Task: estimate the r2SCAN result for the (0 0 1) facet of MnAu (P4/mmm, #123) (outermost layer Mn, subsurface Au).
Answer: electron work function 3.22 eV